SiO$_{2}$ on (11-20) 4H-SiC, C atom (bonded to 1 C at 1.57 Å and 3 Si at 1.93 to 1.95 Å; 1.7 Å from the defect's centre; 3.9 Å into the 4H-SiC from the interface) at a Si vacancy (charge +1; spin moment 1 μB; 5.3 Å into the 4H-SiC from the interface) in a stack | PBEsol ΔSCF on HSE06 geometries (remark: atoms' shifts narrowly missed their lab check; one small model of the interface; the mean of any spin-split line; atoms move off their sites) | C 1s core-level shift (CLS) referenced to the same atom in the defect-free cell 0.99 eV
HfN (hafnium nitride) (space group Fm-3m, cubic), interstitial Fe ($\mathrm{Fe_{i}}$) diffusion | DFT (r2SCAN) (remark: not checked against measurements) | migration barrier in all three dimensions 0.21 eV | formation energy of the highest transition state for Fe migration, referenced to bulk Fe 7.74 eV | E$_{int}$ − E$_{min}$, with E$_{int}$ for the true interstitial and E$_{min}$ for the lowest-energy form, on a host site 0.10 eV | E$_{m}$ for the direct interstitial mechanism, solute never residing on a host site 0.11 eV
GaN (gallium nitride), S–vacancy defect pair (SN–VGa), charge +1, spin 3/2, about C3v symmetry, nucleus: Ga with 4 N at 1.94 to 1.95 Å, 3.49 Å from the atom with the most spin, mean of 3 alike | PBEsol on HSE06 geometries (remark: the ground state is unsure; the isotropic part lacks core polarization) | isotropic hyperfine parameter a(⁶⁹Ga) -3.81 MHz | anisotropic part (A∥ − a$_{iso}$)/2 of the ⁶⁹Ga hyperfine interaction 0.22 MHz
intermetallic RuTi (space group Pm-3m, cubic), Ru-site Sb (SbRu) | PBEsol on r2SCAN geometries (remark: not checked against measurements) | Sb impurity formation energy, referenced to bulk Sb and bulk Ru 2.00 eV
a Ga vacancy near the interface of SiO2 on GaN(1-100), 6.2 Å into the GaN from interface 2, at a site bonded to 4 N | TASK (remark: one site in one model; shallow levels aren't counted; a broken-symmetry spin state) | stable defect charge at E$_{F}$ − E$_{V}$ = 0, with E$_{V}$ that of GaN 1 e | q (E$_{F}$ at GaN CBM) -3 e
VSi$_{2}$ (vanadium silicide) (space group P6$_{2}$22, hexagonal), B at a vacancy trap on the V sublattice, B coordination: 4 Si + 3 V | DFT (r2SCAN) (remark: rough, from a coarse k-mesh) | V$_{rel}$ 6.1 Å^3
the reaction Rh(CH2CHCH2)3* → Rh(CH2CHCH2)2(CH2CHCH)* + H* on Rh(211) precovered with 7.9 NH per nm², 1.78 nm² cell | rev-vdW-DF2 (remark: this method missed its lab check on clean surfaces' barriers; an adsorbed state may be short-lived; the layer rearranges into a higher form than its reference, and a lower one may exist; the barrier may be too low, as DFT didn't follow the whole path) | reaction barrier measured from the adsorbed reactant 1.12 eV
h-BN-like Zn$_{0.67}$Mg$_{0.33}$O with 16.7% Sr substitution on the cation sublattice, layers constrained to be planar, zero stress, one Zn$_{24}$Mg$_{16}$Sr$_{8}$O$_{48}$ special quasirandom structure (SQS) | HSE06 on r2SCAN+rVV10 geometries (remark: not checked against measurements) | energy relative to the wurtzite phase 79.9 meV per formula unit
polar orthorhombic (Pca21) ZrO2 with La on 9.38% of the cation sites and V on 9.38% of the cation sites, stress-free, one quasi-random Zr26La3V3O64 cell | DFT (r2SCAN) (remark: not checked against measurements; the polar phase is strongly distorted) | one third of the trace of the optical dielectric tensor 5.12
polar o-HfO$_{2}$ with 6.25% of the cations replaced by Sc and 1.56% of the O sites left vacant as compensation, Hf$_{30}$Sc$_{2}$O$_{63}$ SQS (one configuration), (001) film strained biaxially by -1%, collective polarization reversal, anions crossing the cation planes, Pbcm-mediated | DFT (PBEsol) (remark: the same calculation in r2SCAN+rVV10 missed its lab check; real films switch at far lower fields) | E$_{c}$,int from the path's maximum slope, forward direction 20.9 MV/cm | intrinsic coercive field for backward switching, from the steepest slope of the energy path 21.2 MV/cm
OH over fluorinated m-ZrO$_{2}$(001) (7.5 F_br per nm²), associative (non-dissociative) adsorption at 0.93 nm⁻² | r2SCAN+rVV10 | shortest O(adsorbate)-Zr(surface) bond length 2.15 Å | largest change in oxygen-hydrogen bond length on adsorption -0.005 Å
hydroxylated monoclinic HfO$_{2}$(-111) (2.3 terminal and 2.3 bridging OH per nm²) with 6.1 HCl per nm² added, recoil ejection of HCl from the surface, outward-normal kick to the whole HCl, not covalently bound to the surface, Cl topmost, 1.31 nm² surface cell at 0 K | DFT (r2SCAN) (remark: not checked against measurements) | energy to remove a neutral HCl fragment to infinity without any relaxation 0.38 eV
α-Al$_{2}$O$_{3}$, Si–Si defect pair (SiAl–SiAl), most stable geometry for each charge state | hybrid DFT (HSE06) (remark: not checked against measurements) | change in defect formation energy at -1.5% volumetric strain under hydrostatic deformation, charge state -2, Fermi level at the VBM 516 meV | change in defect formation energy at +1.5% volumetric strain under hydrostatic deformation, charge state -2, Fermi level at the VBM -517 meV | E$_{form}$(ε$_{biax}$ = -2%) − E$_{form}$(ε$_{biax}$ = 0), (001) plane, q = -2, E$_{F}$ = E$_{V}$ 1028 meV | E$_{form}$(ε$_{biax}$ = +2%) − E$_{form}$(ε$_{biax}$ = 0), (001) plane, q = -2, E$_{F}$ = E$_{V}$ -1497 meV | change in defect formation energy at -1% strain under uniaxial stress along [100] for charge state -2, most favorable orientation, Fermi level at the VBM 175 meV | change in defect formation energy at +1% strain under uniaxial stress along [100] for charge state -2, most favorable orientation, Fermi level at the VBM -267 meV
surface reaction CH$_{3}$CHCH$_{2}$_ads → CH$_{3}$CHCH_ads + H_ads on single-crystal Ir(100) | harmonic transition-state theory on rev-vdW-DF2 (remark: this method missed its lab check on barriers) | base-10 logarithm of the forward reaction rate constant in s⁻¹ at 200 °C 10.6 | base-10 logarithm of the forward reaction rate constant in s⁻¹ at 300 °C 11.0 | base-10 logarithm of the forward reaction rate constant in s⁻¹ at 400 °C 11.4 | log10(k$_{rev}$/s⁻¹) at 300 °C, per site at unit coverages 7.1 | base-10 logarithm of the reactive sticking coefficient at 300 °C 0.0
reaction Ru(C6H6)(chd)* → Ru(chd)* + C6H6* on Ru(10-15) precovered with 1.2 chd per nm², 1.69 nm² cell, chd: 1,3-cyclohexadiene | rev-vdW-DF2 (remark: DFT didn't follow the whole path) | ruthenium-carbon distance in the activated complex (bond being broken) 2.38 Å | magnitude of the TS imaginary frequency with the slab atoms held fixed 209 cm⁻¹ | net charge on the adsorbate at the saddle point (Bader partitioning) -0.50 e | change in forward activation energy on including zero-point energy -0.02 eV
Mo (space group Im-3m, cubic), freestanding 2.9-nm-thick (110)-oriented thin film, 13-atomic-layer slab, ordered F adsorption on the top side at a coverage of 7.1 × 10¹⁴ atoms/cm², conduction along [001] at 300 K | DFT (r2SCAN) (remark: not checked against measurements) | G$_{ball}$/W (ΔE$_{F}$ = -0.2 eV) 38.0 G₀/nm | G$_{ball}$/W (ΔE$_{F}$ = -0.1 eV) 39.2 G₀/nm | G$_{ball}$/W (ΔE$_{F}$ = +0.1 eV) 39.0 G₀/nm | G$_{ball}$/W (ΔE$_{F}$ = +0.2 eV) 40.0 G₀/nm
hydroxyl-covered anatase TiO$_{2}$(001) with a terminal OH density of 4.7 × 10¹⁴ cm⁻², Cl atom (in ClHOTi; bonded to Ti) of the adsorbed product of the step (O)2TiCl2* + H2O → (O)2TiCl(OH)* + HCl (earlier: TiCl4 binds at O-H and loses Cl as HCl, then the grafted group loses Cl as HCl to another O-H), 0.78 nm⁻² coverage | r2SCAN ΔSCF on r2SCAN+rVV10 geometries (remark: not checked against measurements; the real surface's full reconstruction is left out; the product may have lower forms) | Cl 2p3/2 binding energy shift relative to Cl bonded to Ti in gas-phase TiCl$_{4}$ -1.82 eV | initial-state contribution to the chlorine 2p3/2 chemical shift from chlorine bonded to titanium in TiCl$_{4}$ vapour -0.88 eV | final-state relaxation contribution to the Cl 2p3/2 chemical shift from chlorine bonded to titanium in the free TiCl$_{4}$ molecule -0.94 eV
an O vacancy near the interface of Si4O5N2 on Si(001), 1.9 Å into the amorphous Si4O5N2 from interface 1, total charge 0, reaction: Si-Si + HF → Si-F + H-Si | DFT (r2SCAN) (remark: one path at one site in one model; not checked against measurements) | activation barrier in the forward direction 0.61 eV | reverse reaction barrier 2.21 eV | energy of reaction (final minus initial state) -1.60 eV
intermetallic Ni$_{2}$Al$_{3}$ (space group P-3m1, trigonal), vacancy-assisted Au migration, substitutional on the Al site, paired with V_Al | RPBE on r2SCAN geometries (remark: not checked against measurements; activation energies built on it missed their lab check) | in-plane migration barrier, (001) plane 0.94 eV | upper bound on the barrier to 3D long-range migration, E$_{m}$ 1.62 eV | maximum saddle-point energy of the dopant-moving jumps, with the lowest dopant–vacancy pair as zero 0.94 eV
prereaction complex for the insertion YCl$_{3}$(g) + SiF$_{2}$(g) → Y(SiClF$_{2}$)Cl$_{2}$(g), singlet spin state | ωB97X-D3(BJ) | scissile Y–Cl bond distance 2.57 Å | MBO of the Y–Cl bond that breaks in the reaction 0.60 | r_Y–Si (bond formed during the reaction) 3.36 Å | Mayer bond order of the Y–Si bond formed in the reaction 0.06 | r_Si–Cl (bond formed during the reaction) 2.49 Å | Mayer bond order of the Si–Cl bond formed in the reaction 0.53
one additional N atom incorporated in an amorphous Ti$_{35}$Al$_{15}$N$_{50}$ matrix, in one cell, at the most stable site, with nearby atoms Al 1.88, Ti 2.05, Ti 2.08, Ti 2.09, Ti 2.09 Å away, without zero-point energy | RPBE on rescaled r2SCAN geometries (remark: not checked against measurements; a learned potential made the glass) | incorporation energy per atom at the most stable site (N$_{2}$ gas reference) -1.29 eV
gas-phase dissociation NbF5(PMe3) → NbF5 + PMe3 | B2GP-PLYP-D3(BJ)//ωB97X-D3(BJ) (remark: not checked against measurements) | D_0 1.26 eV
InGaZnO$_{4}$ (amorphous, low density, 5.53 g/cm³), Zn atom (neighbours O at 1.94 and 2.02 Å; H at 1.58 Å; nearest metal Ga at 2.72 Å; 1.58 Å from the defect) at an O vacancy with one H 2.3 Å away (charge 0; as H on metal; the missing O was bonded to 1 Ga and 2 Zn; the metals nearest to the vacant site are Ga at 1.6 Å, Zn at 2.0 Å, Zn at 2.7 Å, Ga at 3.0 Å and Ga at 3.7 Å) | HSE06 on r2SCAN geometries (remark: not checked against measurements; a learned potential made the glass; the structure isn't a minimum in HSE06; it may ionize in a larger cell; the isotropic part lacks core polarization; this form is never the stable one in HSE06) | a$_{iso}$(⁶⁷Zn) -11.8 MHz | principal value of A(⁶⁷Zn) with the smallest magnitude 6.4 MHz | intermediate-magnitude ⁶⁷Zn A-tensor principal component -18.1 MHz | ⁶⁷Zn hyperfine coupling A$_{zz}$ (largest-magnitude principal value) -23.6 MHz
β-CSi, C-site Sn (SnC), neutral charge state | PBEsol (partly with r2SCAN force constants) + T-matrix (remark: not checked against measurements) | lowest resonance frequency of phonon scattering from scattering phase shifts, sharp and broad resonances alike 3.7 THz